First-principles data

When gaseous BCl(PH3) (name: chloro(phosphine)boron) is calculated with B2GP-PLYP-D3(BJ)//ωB97X-D3(BJ) (remark: not checked against measurements; a ground state's spin is unsure; the neutral has a lower form; this method's vertical and adiabatic electronic energies are in an impossible order, so at least one is poor), the adiabatic EA (anion rearranges during geometry optimization) is 3.11 eV.

When the etch step (*Ge)SiF3 + H2O(g) → *GeH + SiF3(OH)(g) (H2O breaking the last Si-Ge back bond) on hydrogen-terminated germanium (111) with one Ge-H bond per top-layer atom (1.25 nm² cell) is calculated with RPBE//r²SCAN+rVV10 (remark: not checked against measurements), the adsorption energy ΔE_ads of the unreacted species (more negative = more strongly bound) is 0.15 eV, the E_rxn (non-interacting products minus non-interacting reactants) is -0.78 eV, the reaction energy from separated reactants to adsorbed products is -0.69 eV and the E_des of the gaseous product is -0.09 eV.

We ran rev-vdW-DF2 on the hydrogen atom adsorbed on the Al termination of NiAl(100) (1.5 H atoms/nm², most stable site) and found that its maximum host-atom displacement Δr_max is 0.21 Å and its host deformation energy is 0.10 eV.

When a polar Pca2_1 HfO2(001) slab between the (0001) faces of two ruthenium electrodes shorted together (8 cation planes thick, hcp Ru strained to fit the film, abrupt single-domain model, polarization counted from cubic fluorite, polarized from bottom to top, with one O moved from the film's outermost layer into the electrode at the top interface, one per 79 Å², neutral cell, planes counted from the interface that the polarization points away from) is calculated with r²SCAN+rVV10 (remark: not checked against measurements; the electrode is strained by up to 6.4%), the layer-averaged cation Bader charge (cation layer 7) is 2.65 e and the layer-averaged cation Bader charge (cation layer 8) is 2.35 e.

We ran r²SCAN+rVV10 on polar Pca2₁ HfO2 with cation-site fractions of 6.25% Ca and 12.5% Ta (stress-free, one quasi-random Hf26Ta4Ca2O64 cell) (remark: not checked against measurements; the atoms moved further after the cell was relaxed, which leaves some stress) and found that its unit-cell dimension a is 5.232 Å, its b lattice parameter is 5.014 Å and its cell length c is 5.061 Å.

When gaseous Ir(CH3N(CH3)NH)Cl2 is calculated with r²SCAN-D4//ωB97X-D3(BJ) (remark: strong spin-orbit coupling is left out), the relative energy of the triplet state (singlet taken as zero) is 0.8 kJ/mol.

When interstitial H at the core of the 90° Shockley partial dislocation with C core atoms in SiC (F-43m) (Burgers vector 1/6⟨112⟩, line along ⟨110⟩, glide plane (111), core structure: glide set, with the double-period reconstruction, one defect per 12.3 Å of line) is calculated with DFT-r2SCAN (remark: this method missed its lab check in Si), the segregation energy to the dislocation with E_F at VBM + 0.52 eV, sign chosen so that positive means attraction is 1.28 eV and the segregation energy to the dislocation with E_F at VBM + 1.72 eV, sign chosen so that positive means attraction is 1.66 eV.

When a surface Zr atom (bonded to 6 O, and to N of the adsorbate; 1.3 Å below the adsorbate-free surface's top heavy atom) beside the adsorbed product of the step O-H* + O-Zr(NMe2)3* → (O)2Zr(NMe2)2* + HNMe2 (earlier: Zr(NMe2)4 binds at O-H and loses NMe2 as HNMe2) on OH-terminated m-ZrO2(-111) (4.5 bridging OH nm⁻²) (coverage 0.75 per nm²) is calculated with r²SCAN ΔSCF on r²SCAN+rVV10 geometries (remark: its lab check passed, but had no case like this; the product may have lower forms; less sure for a transition metal in a compound), the Zr 3d5/2 BE shift from the substrate signal is -0.12 eV, the initial-state component of the Zr 3d5/2 binding energy shift with respect to the substrate line is -0.09 eV and the Zr 3d5/2 core-level shift from the substrate line (final-state part only) is -0.03 eV.

When Sr on La's site in hexagonal La2O3 (P-3m1) (net spin 1 μB at charge 0 and 0 μB at charge -1) is calculated with DFT-HSE06 (remark: the same atoms are lower as another defect; the host also self-traps holes; such energies were too low in their lab check), the vertical photoionisation energy for hole release from charge state 0 is 1.55 eV.

When the reaction CoCl2* + H* → CoCl* + HCl* on Si-terminated CoSi2(111) precovered with 10.8 H per nm² (1.12 nm² cell) is calculated with RPBE//rev-vdW-DF2 (remark: the layer rearranges into a higher form than its reference, and a lower one may exist; the barrier may be too low, as DFT didn't follow the whole path), the activation energy E_a (reference: reactants adsorbed separately) is 1.27 eV and the reverse reaction barrier with respect to separately adsorbed products is 0.58 eV.

We ran DFT-HSE06 on defect complex of an oxygen vacancy and an added fluorine atom near the a-HfO2/a-SiO2 heterointerface (0.8 Å into the amorphous SiO2 from interface 1) (remark: one site in one model; a nearby site is lower; a lower state of another sort isn't counted; not checked against measurements) and found that its detachment energy of fluorine as a free atom when the Fermi level lies at the valence band edge of amorphous HfO2 is 3.75 eV.

We ran HSE06+rVV10 on r²SCAN+rVV10 geometries on one Ta adatom on freestanding perfect 1H-MoS2 monolayer with the in-plane lattice expanded by 6% biaxially (remark: the same calculation in r2SCAN+rVV10 missed its lab check; the top is a crossing of two electronic states) and found that its transition-state energy for penetration relative to the free atom is -5.70 eV.

We ran DFT-PBEsol on the band of the wag of NH2 bonded to Hf and Si (the 3rd highest in wavenumber of 3 such; one mode per cell) at the reacting site before the step N-HfCl3* + N2H4 → N-HfCl2(NHNH2)* + HCl (earlier: HfCl4 binds at N-H and loses Cl as HCl) on β-Si3N4(0001) with 6.0 NH2 and 6.0 NH per nm² (1.5 nm² cell) (remark: not checked against measurements; less sure, as it couples to atoms that were held; rough, from few k-points) and found that its IR intensity per cell summed over both in-plane directions is 160 km/mol.

When CH3O adsorbed on Ru(0001) precovered with 1.3 (Cp) per nm² (1.59 nm² cell) is calculated with r²SCAN+rVV10//rev-vdW-DF2 (remark: the same calculation in rev-vdW-DF2 missed its lab check on clean surfaces; the clean surface's cell may differ in width), the change in adsorption energy relative to the clean surface (positive = weaker binding) is 0.09 eV.

When the reaction SiH3N(CH3)2* → N(CH3)2* + SiH3* on Si-terminated IrSi(011) (axes b < a < c) precovered with 7.6 Si per nm² (1.57 nm² cell) is calculated with harmonic transition-state theory on rev-vdW-DF2 (remark: this method missed its lab check on clean surfaces' barriers; may be too fast, as any rise to the separated fragments isn't counted), the log10 k_fwd (s⁻¹) at 200 °C is 8.6, the log10 k_fwd (s⁻¹) at 300 °C is 9.3, the log10 k_fwd (s⁻¹) at 400 °C is 9.7 and the log10 γ at 300 °C, γ = reaction probability per gas-surface collision is -0.7.

When an O atom (bonded to 1 In, 1 Ga and 2 Zn at 1.92 to 2.23 Å) in amorphous InGaZnO4 (cooled at 3 K/ps) (defect-free, quenched sample 6) is calculated with LAK on r²SCAN geometries (remark: such values missed their lab check; a learned potential made the glass), the NQCC C_Q for ¹⁷O is 2.81 MHz.

We ran PBEsol on r²SCAN geometries on aluminum on the hafnium site in HfB2 (P6/mmm) (rich limits set by the pure elements or spontaneous vacancies, ignoring other compounds) (remark: not checked against measurements; may not be converged with the cell's size) and found that its defect formation energy of dissolved Al, Hf-rich chemical potentials, bulk Al reference is 3.58 eV and its defect formation energy of dissolved Al, B-rich chemical potentials, bulk Al reference is 0.34 eV.

We ran rev-vdW-DF2//r²SCAN+rVV10 on the reaction O-H* + O-Ti(OMe)3* → (O)2Ti(OMe)2* + MeOH (later ligand exchange; following O-H* + Ti(OMe)4 → O-Ti(OMe)3* + MeOH; the grafted Ti is bonded to one O and one OH of the surface) on hydroxylated anatase TiO2(001) with 4.7 terminal OH/nm² (1.28 nm² cell) (remark: not checked against measurements; may be largely strain) and found that its reaction energy to the adsorbed products, before desorption is 0.66 eV.

We ran CCSD(T)//ωB97X-D3(BJ) on the gas-phase dissociative electron attachment e⁻ + SiI(OMe)3 → SiI(OMe)2⁻ + OCH3 (remark: not checked against measurements) and found that its thermodynamic threshold energy at 0 K is 2.80 eV.

When antipolar orthorhombic Pbca HfO2 with 3.12% uncompensated O vacancies on the O sites (clamped to the polar phase's (111) plane at 0% biaxial strain, in its own lowest orientation, Hf32O62 cell) is calculated with HSE06 on r²SCAN+rVV10 geometries (remark: not checked against measurements), the calculated bandgap energy (counting any defect levels) is 2.26 eV.

We ran r²SCAN on HSE06 geometries on a pair made of boron on the silicon site and zirconium on the silicon site in α-quartz SiO2 (charge 0, spin 1/2, about C1 symmetry, nucleus: Si with 4 O at 1.60 to 1.62 Å, 3.32 Å from the atom with the most spin) and found that its N↑ − N↓ in the atom's Voronoi cell is 0.000 electrons.

We ran HSE06 on r²SCAN+rVV10 geometries on Pbcn-Hf0.5Zr0.5O2 containing 3.12 at.% Sc (cation basis) and 1.56 at.% H (anion basis) (stress-free, one quasi-random Zr16Hf15ScO63H cell) (remark: not checked against measurements) and found that its highest occupied level relative to that of the polar Pca2_1 phase, aligned at the anions is -0.29 eV and its E_CBM − E_CBM(polar Pca21 phase), aligned at the anions is 0.10 eV.

When gaseous GaC8H22N3, the monomer of Ga2(NHtBu)2(NMe2)4 (from the crystal with space group P21/c, 2 formula units per primitive cell, hypothetical packing copied from the Al analogue) is calculated with rev-vdW-DF2, the net dipole moment is 0.56 D.

We ran LC-ωPBE-D3(BJ)/SMD//B3LYP-D4 on the aqueous-phase reaction of OH⁻ with SiF3-SiH2SiH3 (Si cluster model) that breaks the Si-Si bond (3 further explicit waters, etchant at 1 mol/L, associative path) (remark: this method missed its lab check; in ωB97M-V/SMD it lies below a neighboring minimum, so is no barrier from that side) and found that its G(TS2, 2 H transfers) − G(separated reactants) at 25 °C is 14.6 kJ/mol.